Calculated properties

Si5C3Ge2 (space group Imm2); GGA-PBE; maximum first-shell C–neighbour separation r_max: 1.929 Å
monoclinic CSi7 (space group Pm), -1.5% uniaxial strain parallel to [100]; r²SCAN; maximum first-shell C–neighbour separation r_max: 2.092 Å; strain averaged over the two transverse directions: 0.207 %
monoclinic Ta4VCN4 (space group Cm), +1.5% uniaxial strain parallel to [001]; r²SCAN; maximum first-shell C–neighbour separation r_max: 2.236 Å; strain averaged over the two transverse directions: -0.347 %
Ti2ZrMoC4 (space group C2/m), +2.25% biaxial strain in the (001) plane; r²SCAN; maximum first-shell C–neighbour separation r_max: 2.308 Å; perpendicular strain ε⊥ along the (001) normal: -1.129 %
orthorhombic Nb2CN (space group Pmmm), +2.25% uniaxial strain parallel to [010]; GGA-PBE; maximum first-shell C–neighbour separation r_max: 2.242 Å; strain averaged over the two transverse directions: -0.567 %
orthorhombic Si7C9 (space group Pmm2); r2SCAN+rVV10; maximum first-shell C–neighbour separation r_max: 1.716 Å
HfTi3CN (space group Amm2), -2% uniaxial strain along [100]; GGA-PBEsol; maximum first-shell C–neighbour separation r_max: 2.224 Å; strain averaged over the two transverse directions: 0.447 %
monoclinic ordered Ta0.6Nb0.4C (space group C2/m), +2% uniaxial strain parallel to [010]; r²SCAN; maximum first-shell C–neighbour separation r_max: 2.276 Å; strain averaged over the two transverse directions: -0.459 %
GeSi9C2 (space group Cm), +1.5% biaxial strain in the (010) plane; r²SCAN; maximum first-shell C–neighbour separation r_max: 2.077 Å; perpendicular strain ε⊥ along the (010) normal: -0.778 %
monoclinic Ge3C5 (space group Cm), pressurized to 6 GPa; rev-vdW-DF2; maximum first-shell C–neighbour separation r_max: 1.747 Å; dilatation ΔV/V: -8.430 %
monoclinic Zr6Al2CO (space group C2/m), biaxially strained by -1.2% in the (001) plane; GGA-PBEsol; maximum first-shell C–neighbour separation r_max: 2.287 Å; perpendicular strain ε⊥ along the (001) normal: 0.828 %
VW2CN2 (space group Cm), +3% biaxial strain in the (010) plane; GGA-PBEsol; maximum first-shell C–neighbour separation r_max: 2.201 Å; perpendicular strain ε⊥ along the (010) normal: -1.405 %
TaNb5C2N4 (space group C2/m), +1.6% biaxial strain in the (010) plane; r²SCAN; maximum first-shell C–neighbour separation r_max: 2.191 Å; perpendicular strain ε⊥ along the (010) normal: -1.167 %
Mo6C5 (space group C2/m), +0.8% biaxial strain in the (001) plane; GGA-PBE; maximum first-shell C–neighbour separation r_max: 2.252 Å; perpendicular strain ε⊥ along the (001) normal: -0.598 %
orthorhombic Ta2W3CN4 (space group Amm2), +1% uniaxial strain parallel to [001]; GGA-PBEsol; maximum first-shell C–neighbour separation r_max: 2.233 Å; strain averaged over the two transverse directions: -0.210 %
Pb4C3Ge (space group Amm2); r²SCAN; maximum first-shell C–neighbour separation r_max: 2.479 Å
orthorhombic ordered Ta0.25Nb0.75C (space group Cmmm), biaxially strained by +2% in the (001) plane; GGA-PBE; maximum first-shell C–neighbour separation r_max: 2.299 Å; perpendicular strain ε⊥ along the (001) normal: -1.146 %
orthorhombic GeSiCSn (space group Pmm2), pressurized to 3 GPa; GGA-PBEsol; maximum first-shell C–neighbour separation r_max: 1.888 Å; dilatation ΔV/V: -2.906 %
monoclinic carbon dioxide (space group C2), biaxially strained by -3% in the (001) plane; GGA-PBEsol; maximum first-shell C–neighbour separation r_max: 1.412 Å; perpendicular strain ε⊥ along the (001) normal: 2.111 %
orthorhombic calcium carbonate (space group Pnma), biaxially strained by -1.6% in the (001) plane; r²SCAN; maximum first-shell C–neighbour separation r_max: 1.293 Å; perpendicular strain ε⊥ along the (001) normal: 2.533 %
triclinic lead(II) oxalate (space group P-1), biaxially strained by +1% in the (001) plane; rev-vdW-DF2; maximum first-shell C–neighbour separation r_max: 1.277 Å; perpendicular strain ε⊥ along the (001) normal: -1.210 %
Co2C (space group Pnnm), +3.6% biaxial strain in the (001) plane; GGA-PBE; maximum first-shell C–neighbour separation r_max: 1.954 Å; perpendicular strain ε⊥ along the (001) normal: -2.943 %
monoclinic Ti3W3C5 (space group Cm), biaxially strained by +2.4% in the (001) plane; GGA-PBEsol; maximum first-shell C–neighbour separation r_max: 2.225 Å; perpendicular strain ε⊥ along the (001) normal: -1.450 %
orthorhombic ordered Si1.5Ge0.5C (space group Imm2), +1.6% uniaxial strain parallel to [100]; GGA-PBEsol; maximum first-shell C–neighbour separation r_max: 1.944 Å; strain averaged over the two transverse directions: -0.319 %
HfTiC2 (space group C2/m), +1.2% biaxial strain in the (100) plane; r²SCAN; maximum first-shell C–neighbour separation r_max: 2.325 Å; perpendicular strain ε⊥ along the (100) normal: -0.627 %
eta-diiron carbide, biaxially strained by +3% in the (100) plane; GGA-PBEsol; maximum first-shell C–neighbour separation r_max: 1.938 Å; perpendicular strain ε⊥ along the (100) normal: -3.098 %
orthorhombic Ta2NbCN2 (space group Imm2), biaxially strained by -1% in the (001) plane; GGA-PBE; maximum first-shell C–neighbour separation r_max: 2.181 Å; perpendicular strain ε⊥ along the (001) normal: 0.733 %
orthorhombic ordered Sn0.5Si1.5GeC (space group Pmm2), biaxially strained by -1.2% in the (100) plane; GGA-PBEsol; maximum first-shell C–neighbour separation r_max: 2.032 Å; perpendicular strain ε⊥ along the (100) normal: 0.886 %
monoclinic MoSi3C4 (space group Cm), -2% uniaxial strain parallel to [001]; GGA-PBE; maximum first-shell C–neighbour separation r_max: 2.119 Å; strain averaged over the two transverse directions: 0.488 %
orthorhombic Ge8SiC (space group Imm2); GGA-PBE; maximum first-shell C–neighbour separation r_max: 2.206 Å
Ta3NbTi2C6 (space group C2), at 5 GPa; GGA-PBE; maximum first-shell C–neighbour separation r_max: 2.241 Å; dilatation ΔV/V: -1.621 %
monoclinic SrNb2C2 (space group P2/m), biaxially strained by -2% in the (010) plane; r²SCAN; maximum first-shell C–neighbour separation r_max: 2.168 Å; perpendicular strain ε⊥ along the (010) normal: 1.200 %